DFT results

intermetallic Na2TcPb [P4/nmm] by r2SCAN -> volume 25 Å³ per atom
CoPtGa2O6 [Ibca] by HSE06 -> volume 10 Å³ per atom
intermetallic ThMn4Al8 [I4/mmm] by r2SCAN -> volume 16 Å³ per atom
intermetallic CaLa [R-3m], no spin by r2SCAN -> volume 40 Å³ per atom
Be7Si2O11 [C222] by r2SCAN -> volume 8 Å³ per atom
cadmium gallium tin arsenide (CdGa2SnAs4) [I-42m] by r²SCAN+rVV10 -> volume 25 Å³ per atom
ZnBe(SeO4)2 [P-4] by r2SCAN -> volume 15 Å³ per atom
nickel hafnium oxide (NiHf2O5) [P21/c] by r²SCAN+U -> volume 11 Å³ per atom
CaIn2O2 [Cm] by r2SCAN -> volume 17 Å³ per atom
chromium vanadium oxide (CrV2O6) [P42/mnm] by r²SCAN+U -> volume 10 Å³ per atom
silver gold selenide (AgAu5Se3) [P-3m1] by r²SCAN+rVV10 -> volume 24 Å³ per atom
calcium manganese beryllium phosphide (CaMnBeP2) [P3m1] by r2SCAN -> volume 18 Å³ per atom
silicon monoselenide (SiSe) [P-4m2] by r²SCAN+rVV10 -> volume 24 Å³ per atom
BiSbS [P3m1] by r2SCAN -> volume 30 Å³ per atom
titanium molybdenum nitride (Ti2MoN4) [P63/mmc] by r2SCAN -> volume 11 Å³ per atom
B12OS [R3m] by r²SCAN+rVV10 -> volume 8 Å³ per atom
Co5O4(AsO4) [F-43m] by r²SCAN+U -> volume 10 Å³ per atom
Sc6Si [Cmcm] by r2SCAN -> volume 23 Å³ per atom
Gd2IrO5 [Immm] by r2SCAN -> volume 16 Å³ per atom
SrCuSb2O5 [P-1] by r2SCAN -> volume 17 Å³ per atom
titanium ruthenium oxide (Ti2RuO6) [Pmn21] by r²SCANh -> volume 10 Å³ per atom
yttrium gallium oxide (Y3GaO6) [Pm], no spin by r²SCAN+U -> volume 13 Å³ per atom
PuCuHg [P4/mmm] by r2SCAN -> volume 21 Å³ per atom
GaMoSbSe5 [P-1], no spin by r²SCAN+rVV10 -> volume 25 Å³ per atom
CaC2-type barium carbide by r2SCAN -> volume 23 Å³ per atom
BaWCu2 [Pmma] by r2SCAN -> volume 23 Å³ per atom
sodium vanadium manganese hydride (Na3V2Mn2H12) [P-4] by r²SCAN+rVV10 -> volume 10 Å³ per atom
copper zinc nickel oxide (CuZnNiO3) [P-1] by r²SCAN+U -> volume 10 Å³ per atom
intermetallic Cd3Sn [Pm-3m] by r2SCAN -> volume 23 Å³ per atom
Rh2Si2Se [P21/c] by r²SCAN+rVV10 -> volume 17 Å³ per atom
cobalt nickel boride (CoNi2B2) [C2/m] by r2SCAN -> volume 8 Å³ per atom
MnSb2Se5 [P3] by r²SCAN+rVV10 -> volume 27 Å³ per atom